Calculated properties

HSE06 run on InGaAl2SeS5 [Pm] finished: theoretical E_gap = 1.89 eV
PBE run on IrO2 [P42/mnm], (100) surface, 4.5 Å film finished: E_vac − EF = 6.06 eV
rev-vdW-DF2 run on orthorhombic PtNiGe2 [Pmn21], (100)-oriented surface, 3.6 Å thick layer finished: density of electronic states g(E) within roughly 0.4 eV on either side of the Fermi level = 0.513 states/eV per atom
PBE run on orthorhombic Ag2O3 (silver(III) oxide) [Fdd2], neutral vacant O site (3-fold site), Ag-rich limit, 30-atom supercell finished: ΔEf = 1.09 eV
PBE0 run on SnSi5 [I-4m2], neutral Si-on-Sn antisite, 30-atom cell finished: theoretical maximum gap around the Fermi energy = 1.644 eV, theoretical E_LUMO − E_HOMO = 1.644 eV
r²SCAN run on B2 AlIr, neutral vacant Al site, 32-site supercell (remark: doubtful) finished: density of electronic states g(E) within roughly 0.4 eV on either side of the Fermi level = 0.121 states/eV per atom
MS2 run on purple plague (AuAl2) [Fm-3m], (111)-oriented surface, 6.9 Å thick layer finished: density of electronic states g(E) within roughly 0.2 eV on either side of the Fermi level = 0.576 states/eV per atom
PBEsol run on trigonal In2AlN3 [P3m1], Sn substituting for Al (site 2 of 2), 1 in every 6 substituted finished: ΔE_sub = 2.84 eV
PET-OMat-S (machine-learned potential) run on trigonal GaAlBAs3 [P3m1], In substituting for Ga, 1 in every 9 substituted finished: ΔE_sub = 0.73 eV
PBEsol run on hexagonal Hf3Ti2Ga3 [P63/mcm], neutral vacant Ti site, 32-site supercell finished: mean outward NN displacement Δr around the defect = -0.033 Å, largest displacement of a host atom = 0.122 Å
PBEsol run on orthorhombic ordered W0.8Mo0.2N [Amm2] finished: density of electronic states g(E) within roughly 0.4 eV on either side of the Fermi level = 0.508 states/eV per atom, G_VRH = 173.7 GPa, Young's modulus (Voigt–Reuss–Hill average) = 455.1 GPa, Hill-averaged Poisson ratio = 0.310
PBEsol+D3 run on trigonal BeZnO2 [P3m1], Al substituting for Zn, 1 in every 9 substituted (remark: doubtful: it includes the strain energy of another functional's geometry) finished: ΔE_sub = -1.90 eV
revPBE run on C49-titanium disilicide, (001)-oriented surface, 7.1 Å thick layer (remark: doubtful: it includes the strain energy of another functional's geometry) finished: surface formation energy = 1.52 J/m^2
PBE0@PBE run on wurtzite gallium nitride [P63mc], neutral vacant Ga site, 36-site supercell finished: theoretical maximum gap around the Fermi energy = 1.368 eV, theoretical E_LUMO − E_HOMO = 0.991 eV, total spin moment ms of the cell = 2.98 Bohr magnetons, largest on-site spin moment = 0.233 Bohr magnetons [measured: undoped GaN (P63mc): band gap 3.44 eV (direct)]
LDA run on antifluorite lithium selenide, I substituting for Se, 1 in every 16 substituted finished: ΔE_sub = 1.80 eV
LDA run on tetragonal ordered LiAl0.5In0.5Te2 [I-4] (remark: doubtful: it includes the strain energy of another functional's geometry) finished: energy relative to the composition-weighted average of LiInTe2 and LiAlTe2 in their I-42d forms = -0.759 meV/atom